Calculations on Al2Ge2O7 (C2/c, no. 15) with r2SCAN meta-GGA yield a highest phonon frequency of 1037 cm-1, a highest longitudinal phonon frequency at gamma of 1037 cm-1, a mean phonon frequency of 463 cm-1, a Debye temperature of the mean phonon frequency of 888 K, a widest phonon gap of 61 cm-1 and a zero point energy of 86.1 meV/atom.
Calculations on MgSi2Sr (Pnma, no. 62) with r2SCAN meta-GGA yield a highest phonon frequency of 435 cm-1, a mean phonon frequency of 209 cm-1, a Debye temperature of the mean phonon frequency of 400 K, a widest phonon gap of 38 cm-1, a zero point energy of 38.8 meV/atom and an isochoric specific heat at 298 K of 0.539 J/(g K).
With r2SCAN meta-GGA, we obtain for KO8V3 (P21/m, no. 11) a highest phonon frequency of 1074 cm-1, a highest longitudinal phonon frequency at gamma of 1074 cm-1, a mean phonon frequency of 399 cm-1, a Debye temperature of the mean phonon frequency of 765 K, a widest phonon gap of 175 cm-1 and a zero point energy of 74.1 meV/atom.
When Ca0.5Sr0.5F2 (alloy, Fm-3m) is measured, the Debye temperature is 346 K (diffraction, X-ray Debye-Waller factor). Calculations on SrCaF4 (R-3m) with r2SCAN meta-GGA yield a highest phonon frequency of 443 cm-1, a highest longitudinal phonon frequency at gamma of 443 cm-1, a mean phonon frequency of 235 cm-1, a Debye temperature of the mean phonon frequency of 451 K, a widest phonon gap of 0 cm-1 and a zero point energy of 43.7 meV/atom.
Calculations on η-Mn3N2 with r2SCAN meta-GGA yield a highest phonon frequency of 640 cm-1, a mean phonon frequency of 312 cm-1, a Debye temperature of the mean phonon frequency of 598 K, a widest phonon gap of 87 cm-1, a zero point energy of 58.0 meV/atom and an isochoric specific heat at 298 K of 0.526 J/(g K).
Calculations on GaMnO6Ta (P42nm, no. 102) with r2SCAN+U yield a highest phonon frequency of 846 cm-1, a mean phonon frequency of 398 cm-1, a Debye temperature of the mean phonon frequency of 763 K, a widest phonon gap of 39 cm-1, a zero point energy of 74.0 meV/atom and an isochoric specific heat at 298 K of 0.407 J/(g K).
With r2SCAN meta-GGA, we obtain for Ag2Mn3S6 (C2/m) a highest phonon frequency of 337 cm-1, a mean phonon frequency of 185 cm-1, a Debye temperature of the mean phonon frequency of 355 K, a widest phonon gap of 0 cm-1, a zero point energy of 34.4 meV/atom and an isochoric specific heat at 298 K of 0.442 J/(g K).
With r2SCAN+U, we obtain for trirutile Cr2O6W a highest phonon frequency of 861 cm-1, a mean phonon frequency of 416 cm-1, a Debye temperature of the mean phonon frequency of 797 K, a widest phonon gap of 62 cm-1, a zero point energy of 77.3 meV/atom and an isochoric specific heat at 298 K of 0.416 J/(g K).
Calculations on FeC4O4·2H2O (R-3, no. 148) with r2SCAN+U+rVV10 yield a highest phonon frequency of 3428 cm-1, a highest longitudinal phonon frequency at gamma of 3428 cm-1, a mean phonon frequency of 887 cm-1, a Debye temperature of the mean phonon frequency of 1701 K, a widest phonon gap of 1514 cm-1 and a zero point energy of 165.0 meV/atom.
With r2SCAN+rVV10, we obtain for MnSbS2Br (C2/m) a highest phonon frequency of 335 cm-1 and a highest longitudinal phonon frequency at gamma of 335 cm-1.
Calculations on HfLa2O5 (Cmcm, no. 63) with r2SCAN meta-GGA yield a highest phonon frequency of 719 cm-1, a highest longitudinal phonon frequency at gamma of 719 cm-1, a mean phonon frequency of 292 cm-1, a Debye temperature of the mean phonon frequency of 560 K, a widest phonon gap of 37 cm-1 and a zero point energy of 54.3 meV/atom.
Calculations on BaHo2O4 (Pnma, no. 62) with r2SCAN meta-GGA yield a highest phonon frequency of 583 cm-1, a highest longitudinal phonon frequency at gamma of 582 cm-1, a mean phonon frequency of 268 cm-1, a Debye temperature of the mean phonon frequency of 513 K, a widest phonon gap of 15 cm-1 and a zero point energy of 49.8 meV/atom.
With r2SCAN meta-GGA, we obtain for C2K2Pt (P-3m1, no. 164) a highest phonon frequency of 1852 cm-1, a mean phonon frequency of 322 cm-1, a Debye temperature of the mean phonon frequency of 619 K, a widest phonon gap of 1144 cm-1, a zero point energy of 60.0 meV/atom and an isochoric specific heat at 298 K of 0.346 J/(g K).
With r2SCAN meta-GGA, we obtain for AgCuPS4 (I-4, no. 82) a highest phonon frequency of 543 cm-1, a mean phonon frequency of 225 cm-1, a Debye temperature of the mean phonon frequency of 433 K, a widest phonon gap of 78 cm-1, a zero point energy of 41.9 meV/atom and an isochoric specific heat at 298 K of 0.464 J/(g K).
Calculations on BaFGeIn (P4/nmm, no. 129) with r2SCAN+rVV10 (remark: may be too low, without LO-TO splitting) yield a highest phonon frequency of 270 cm-1.
Calculations on D019 Ir3W with r2SCAN meta-GGA yield a highest phonon frequency of 211 cm-1, a mean phonon frequency of 154 cm-1, a Debye temperature of the mean phonon frequency of 295 K, a widest phonon gap of 0 cm-1, a zero point energy of 28.6 meV/atom and an isochoric specific heat at 298 K of 0.125 J/(g K).
Calculations on laitakarite (Bi4Se3) with r2SCAN+rVV10 (remark: may be too low, without LO-TO splitting) yield a highest phonon frequency of 167 cm-1.
With r2SCAN+rVV10, we obtain for C13H9CoNO5 (C2/c, no. 15) a highest phonon frequency of 3268 cm-1, a mean phonon frequency of 1028 cm-1, a Debye temperature of the mean phonon frequency of 1972 K, a widest phonon gap of 1521 cm-1, a zero point energy of 191.1 meV/atom and an isochoric specific heat at 298 K of 0.913 J/(g K).
Calculations on low-temperature monoclinic BaBiO3 (P21/c, no. 14) with r2SCAN meta-GGA yield a highest phonon frequency of 570 cm-1, a mean phonon frequency of 224 cm-1, a Debye temperature of the mean phonon frequency of 430 K, a widest phonon gap of 0 cm-1, a zero point energy of 41.7 meV/atom and an isochoric specific heat at 298 K of 0.279 J/(g K).
Calculations on Ba2MoO6Y (P-1, no. 2) with r2SCAN+U yield a highest phonon frequency of 798 cm-1, a mean phonon frequency of 278 cm-1, a Debye temperature of the mean phonon frequency of 534 K, a widest phonon gap of 83 cm-1, a zero point energy of 51.8 meV/atom and an isochoric specific heat at 298 K of 0.375 J/(g K).
Calculations on BiMnS2Cl (Pnma) with r2SCAN meta-GGA yield a highest phonon frequency of 318 cm-1, a highest longitudinal phonon frequency at gamma of 318 cm-1, a mean phonon frequency of 162 cm-1, a Debye temperature of the mean phonon frequency of 310 K, a widest phonon gap of 0 cm-1 and a zero point energy of 30.1 meV/atom.
Calculations on ThSe3 (P21/m) with r2SCAN+rVV10 yield a highest phonon frequency of 293 cm-1, a mean phonon frequency of 129 cm-1, a Debye temperature of the mean phonon frequency of 248 K, a widest phonon gap of 86 cm-1, a zero point energy of 24.1 meV/atom and an isochoric specific heat at 298 K of 0.204 J/(g K).
With r2SCAN meta-GGA, we obtain for Ca3Cu2O5 (Immm, no. 71) a highest phonon frequency of 681 cm-1, a highest longitudinal phonon frequency at gamma of 681 cm-1, a mean phonon frequency of 299 cm-1, a Debye temperature of the mean phonon frequency of 574 K, a widest phonon gap of 0 cm-1 and a zero point energy of 55.7 meV/atom.
With r2SCAN+rVV10, we obtain for rhombohedral Sb2Te3 (R-3m, no. 166) (remark: may be too low, without LO-TO splitting) a highest phonon frequency of 174 cm-1.
Calculations on AgAuAl2Te4 (I-4) with r2SCAN+rVV10 yield a highest phonon frequency of 331 cm-1, a highest longitudinal phonon frequency at gamma of 329 cm-1, a mean phonon frequency of 142 cm-1, a Debye temperature of the mean phonon frequency of 273 K, a widest phonon gap of 136 cm-1 and a zero point energy of 26.5 meV/atom.
Calculations on Ca3O6Te (R-3, no. 148) with r2SCAN meta-GGA yield a highest phonon frequency of 748 cm-1, a highest longitudinal phonon frequency at gamma of 748 cm-1, a mean phonon frequency of 347 cm-1, a Debye temperature of the mean phonon frequency of 665 K, a widest phonon gap of 82 cm-1 and a zero point energy of 64.5 meV/atom.
With r2SCAN meta-GGA, we obtain for alpha-Ta2C (P-3m1) a highest phonon frequency of 684 cm-1, a mean phonon frequency of 321 cm-1, a Debye temperature of the mean phonon frequency of 615 K, a widest phonon gap of 381 cm-1, a zero point energy of 59.6 meV/atom and an isochoric specific heat at 298 K of 0.158 J/(g K).
Calculations on BBi3O9Te (P63, no. 173) with r2SCAN meta-GGA yield a highest phonon frequency of 1315 cm-1, a highest longitudinal phonon frequency at gamma of 1315 cm-1, a mean phonon frequency of 379 cm-1, a Debye temperature of the mean phonon frequency of 727 K, a widest phonon gap of 313 cm-1 and a zero point energy of 70.5 meV/atom.
Calculations on tau-boride B6Co20Ti3 with r2SCAN meta-GGA yield a highest phonon frequency of 587 cm-1, a mean phonon frequency of 288 cm-1, a Debye temperature of the mean phonon frequency of 552 K, a widest phonon gap of 118 cm-1, a zero point energy of 53.5 meV/atom and an isochoric specific heat at 298 K of 0.438 J/(g K).
Calculations on LaN2OTa (Pmc21, no. 26) with r2SCAN meta-GGA yield a highest phonon frequency of 952 cm-1, a highest longitudinal phonon frequency at gamma of 952 cm-1, a mean phonon frequency of 327 cm-1, a Debye temperature of the mean phonon frequency of 627 K, a widest phonon gap of 0 cm-1 and a zero point energy of 60.8 meV/atom.
Calculations on AuInSe2 (P42/m, no. 84) with r2SCAN+rVV10 yield a highest phonon frequency of 251 cm-1, a highest longitudinal phonon frequency at gamma of 244 cm-1, a mean phonon frequency of 123 cm-1, a Debye temperature of the mean phonon frequency of 235 K, a widest phonon gap of 23 cm-1 and a zero point energy of 22.8 meV/atom.
Calculations on N2O3Zr3 (Cm, no. 8) with r2SCAN meta-GGA yield a highest phonon frequency of 795 cm-1, a highest longitudinal phonon frequency at gamma of 795 cm-1, a mean phonon frequency of 374 cm-1, a Debye temperature of the mean phonon frequency of 718 K, a widest phonon gap of 0 cm-1 and a zero point energy of 69.6 meV/atom.